First-principles data

[r2SCAN+rVV10] free-standing wurtzite (P6_3mc) ZnO(0001) slab with 4 cation layers, bare, faces named by its polarization as cut (remark: not checked against measurements; the film left that phase as it relaxed, and what it became depends on the search): mean bond length of O bound to 3 cations (at the polarization's positive face) = 1.87 Å, mean Bader charge of O bound to 3 cations (at the polarization's positive face) = -1.26 e
[PBE0-D3(BJ)] gas-phase reaction ZnH(SiMe3) → Zn + SiHMe3 (remark: not checked against measurements): reaction enthalpy at 298 K = -13.2 kJ/mol, reaction entropy at 298 K and 1 bar = 106 J/(mol K)
[TASK on r2SCAN geometries] bulk SiGe (F-43m) in which 0.926% of the germanium sites are occupied by antimony (impurity density 2.2×10²⁰ cm⁻³), neutral dopants arranged periodically in an ordered alloy, fixed undoped r2SCAN cell, without spin-orbit interaction (remark: not checked against measurements): Fermi level above the conduction band edge (undoped host with as many electrons in jellium) = 0.103 eV
[r2SCAN+rVV10] α-cristobalite SiO2(101) with 4.9 single silanols per nm², reaction O-H* + AlEt3 → O-AlEt2* + C2H6 (first ligand exchange), 1.63 nm² cell: length of the new Al-O bond in the product = 1.71 Å
[HSE06-D3(BJ)//r2SCAN+rVV10] Cu2O(100) with bridging OH at an areal density of 5.6/nm², standing in for copper's native oxide, reaction EtOH → OEt* + H* (by O-H scission; EtOH = ethanol), cell footprint 1.43 nm² (remark: not checked against measurements): reaction energy (from the separated reactants to the adsorbed products, with the surface annealed) = -0.75 eV
[ωB97M-V/SMD//B3LYP-D4] B–O bond scission by H3PO4(aq) in the BF2-OSi(OH)3 cluster model of borosilicate glass, 3 added explicit waters, c(etchant) = 1 mol/L, along the associative path (remark: this method missed its lab check; no saddle was found, so a constrained structure stands in for it): electronic energy of the first transition state relative to the separated reactants (B-O forms and H transfer) = -51.7 kJ/mol, electronic energy of the third transition state relative to the separated reactants (B-O breaks) = -30.8 kJ/mol
[rev-vdW-DF2] N(CH3)3 adsorbed on Al/Ni-terminated NiAl(110): shortest bond from adsorbate N to surface Al = 2.22 Å, C-N bond length within the adsorbate = 1.48 Å
[ωB97M-V with measured sublimation enthalpies and rev-vdW-DF2's formation energy of the solid] reaction 3 IrCp(CO)2(g) + 5 SiH3CH3(g) → Ir3Si5(s) + 3 CpH(g) + 5/2 C2H4(g) + 6 CO(g) + 17/2 H2(g) (remark: this method missed its lab check): reaction enthalpy at 298 K = 1.11 eV
[r²SCAN] low-density amorphous structure of InGaZnO4 at 4.75 grams per cubic centimetre, H atom (neighbours Ga at 1.54 Å (which has 3 O); nearest O at 2.78 and 2.96 Å) at interstitial H (charge -1; as H on metal; nearest metals Ga at 1.5 Å and In at 3.3 Å) (remark: such values missed their lab check, which had only other elements; a learned potential made the glass; usually not the lowest form at this charge): quadrupole coupling C_Q of ²H = 0.077 MHz, field-gradient asymmetry η = 0.03
[B3LYP-D4/C-PCM with no outer waters] aqueous species Cu(CH3O3S)(H2O)5⁺, octahedral, doublet, ligand bound by 1 sulfuryl O; ligand, in any protonation state: methanesulfonate: O-H bond length of the most positive H = 0.973 Å, zero-point energy = 458.3 kJ/mol, coordination number of Cu = 6
[CCSD(T)//ωB97X-D3(BJ)] ionizing electron–AlF3(CO) collision in the gas phase that yields the AlF3 cation, a neutral CO fragment and 2 free electrons (remark: not checked against measurements): thermochemical threshold energy at 0 K = 15.15 eV
[r2SCAN + defect scattering theory] W (space group Im-3m), Al on W's site (remark: spin-orbit coupling would change it): residual resistivity in the dilute limit = 8.11 μΩ cm per at.%
[transition-state theory on r2SCAN+rVV10] bare Mo(110), tetrakis(dimethylamido)hafnium adsorbed on a full inhibitor layer of (dimethylamino)trimethylsilane (bound by SiMe3(NMe2) → SiC5H14N* + ½ H2; 2.0 per nm²), less one molecule per cell,, 1.54 nm² cell, gas at 10 Pa (remark: not checked against measurements; with estimated vibrations): log10 of the equilibrium fractional coverage by the intact molecule, ignoring reactions (250 °C) = 0.0
[r²SCAN] amorphous Ga-Zn mixed oxide with a molar Ga-to-Zn ratio of 2:1, O atom (bonded to 2 Ga and 1 Zn; 2.91 Å from the defect) (the lower in shift of 2 such) at an O vacancy (charge 0; the missing O was bonded to 3 Ga; nearest metals Ga at 1.6 Å, Ga at 1.7 Å, Ga at 2.4 Å, Ga at 2.8 Å and Zn at 3.1 Å) (remark: not checked against measurements; a learned potential made the glass; includes a lasting rearrangement of the glass; with the core hole its sign may differ): initial-state O 1s binding-energy shift (relative to its element's mean in the defect-free film) = -1.27 eV, initial-state O 1s binding-energy shift (relative to the same atom without the defect) = -0.32 eV
[r²SCAN] wurtzite gallium nitride, calcium incorporated on the gallium sublattice (Ca(Ga)), defect charge of -1: Bader charge of N (mean over 4 atoms 2.2 Å from the defect's centre) = -1.67 e, Bader charge of N (one atom 3.1 Å from the defect's centre) = -1.62 e, Bader charge of Ga (mean over 9 atoms 3.2 Å from the defect's centre) = 1.61 e, Bader charge of Ga (one atom 3.3 Å from the defect's centre) = 1.61 e
[transition-state theory on optB88-vdW//r2SCAN+rVV10] clean TiN(100), tricarbonyl(trimethylenemethane)ruthenium adsorbed on a full inhibitor layer of pivalic acid (bound by tBuCOOH → C5H9O2* + ½ H2; 3.9 per nm²), less one molecule per cell,, cell footprint 1.78 nm² (remark: not checked against measurements; with estimated vibrations): log10 of the rate constant of molecular desorption in s⁻¹ (150 °C) = 12.0